DFT results

- amorphous SiO2 with 4.1 OH per nm², C atom (in a molecule with no bond to the surface; bonded to 2 C; one of 2 alike) of intact adsorbed 3-hexyne, coverage 0.69 per nm²: r2SCAN ΔSCF on r2SCAN+rVV10 geometries (remark: not checked against measurements; one small patch, and a learned potential made the glass; the surface is metastable, as it has a lower form) core-level C 1s binding-energy shift (relative to C bonded to 2 C in gaseous hexyne) 0.56 eV, initial-state part of the C 1s shift (relative to C bonded to 2 C in gaseous hexyne) 1.36 eV, final-state (screening) part of the C 1s shift (relative to C bonded to 2 C in gaseous hexyne) -0.80 eV
- cyclo[CH(O)CHCHCHCH] adsorbed on Mo(321): optB88-vdW//rev-vdW-DF2 (remark: the same calculation in rev-vdW-DF2 missed its lab check) ΔE_form with H₂O, CH₄ and H₂ gases as the energy reference 3.21 eV
- an extra O atom in amorphous W2N, in one cell, at the highest saddle of the easiest endless path, with nearby atoms W 1.92, W 1.94, W 2.19, W 2.23 Å away: r2SCAN (remark: a learned potential made the glass; no mode is imaginary here, as the unstable one also moves the host) O vib. freq. (lowest of 3, fixed host) 220 cm^-1, ν2 of O (fixed host, ν1 ≤ ν2 ≤ ν3) 398 cm^-1, ν_max of the three O modes (host fixed) 805 cm^-1
- diffusion of the Ni vacancy along the Σ5 (210)[001] symmetric tilt grain boundary in CsCl-type NiAl: r2SCAN (remark: not checked against measurements) energy of the defect at the boundary minus that of the same defect in bulk NiAl -0.04 eV
- the reaction HMe-amd* → Me-amd* + H* on Al-terminated θ-CuAl2(001), HMe-amd: N,N'-dimethylacetamidine, Me-amd: N,N'-dimethylacetamidinate: RPBE//rev-vdW-DF2 (remark: not checked against measurements) reaction energy for separately adsorbed reactants and products -0.50 eV
- gaseous MoCl4(NMe2), name: tetrachloro(dimethylamido)molybdenum: ωB97M-V without VV10//ωB97X-D3(BJ) (remark: not checked against measurements) mean electronic polarisability at zero frequency 21.4 Å^3
- gas-phase dissociation Si(allyl)(OMe)3 → Si(OMe)3 + allyl: PBE0-D3(BJ)//ωB97X-D3(BJ) (remark: not checked against measurements) D_0 3.25 eV
- the Mo-terminated A15 Mo3Si(001) / 7 O atoms per nm² / Mo2Si-terminated A15 Mo3Si(001) junction, listed from the bottom up, close-packed rows parallel: LAK + Landauer transport (remark: the same calculation in r2SCAN missed its lab check on sharp joins of pure metals; an idealized interface; may not be converged) area-specific resistance 1.52 fΩ m², ⟨R⟩, average electron reflection probability 55.4 %, Landauer conductance per unit cross-sectional area 0.3649 ×10¹⁵ S/m²